Simulation summary

vdW-DF3-opt2 predicts that monoclinic Al2Tl2SeS3 in C2/m (remark: doubtful: it includes the strain energy of another functional's geometry) has a formation energy of -0.87 eV per atom.
rVV10 predicts that monoclinic Te2BiAsCl2 in Cm has a formation energy of -0.56 eV per atom.
optB88-vdW+U+SOC predicts that ErZrCo2 in P4/mmm has a net magnetic moment of 0.94 μB per atom.
r2SCAN meta-GGA predicts that tetragonal lithium barium chromium oxide Li2BaCrO4 in I-42m (parallel magnetic moments) has a largest spin moment on one atom of 1.509 μB.
DFT (PBEsol) gives Hf4Ru3Zn in P4/mmm a formation energy of -0.62 eV per atom.
HSE06 hybrid DFT gives Sc2S2Te in Immm (-1.5% biaxial strain in the (001) plane) a lattice constant a of 3.848 Å, a lattice constant b of 5.014 Å, a lattice constant c of 12.79 Å, a density of 3.791 g/cm³, a mean distance to the nearest neighbour of 2.607 Å and a shortest distance from Te to its first shell of neighbours of 2.891 Å.
r2SCAN meta-GGA gives monoclinic Ni3IrGe2Si2 in Pm (uniaxially strained by +2.4% along [001], zero transverse strain) a density of states within about 0.2 eV of the Fermi level of 0.283 states/eV per atom, an energy relative to the unstrained cell of 5.697 meV/atom and a uniaxial stress, positive in tension of 5.676 GPa.
SevenNet-l3i5 (machine-learned potential) predicts that rhombohedral Pt-Ag-Ga compound PtAg3Ga4 in R3 has an elastic constant C11 of 97.03 GPa, an elastic constant C12 of 97.68 GPa, an elastic constant C13 of 85.23 GPa, an elastic constant C33 of 122.8 GPa and an elastic constant C44 of -0.52 GPa.
HISS predicts that orthorhombic Pd-Ag-Cu-Sn compound Pd5Ag2Cu2Sn3 in Imm2 (+2.4% uniaxial strain parallel to [001]) has a density of states within about 0.4 eV of the Fermi level of 0.272 states/eV per atom.
PET-MAD-S 1.6 (machine-learned potential) predicts that monoclinic strontium yttrium fluoride SrYF5 in C2/c has a bulk modulus of 82 GPa.
HSE06 hybrid DFT predicts that hexagonal Ta-Co compound Ta4Co3 in P6/mmm has a density of states within about 0.2 eV of the Fermi level of 0.479 states/eV per atom.
r2SCAN meta-GGA gives tetragonal titanium ruthenium silicide Ti2RuSi2 in P4/mbm (-2.4% uniaxial strain parallel to [100]) a density of states within about 0.2 eV of the Fermi level of 0.511 states/eV per atom, an energy relative to the unstrained cell of 6.382 meV/atom and a uniaxial stress, positive in tension of -5.578 GPa.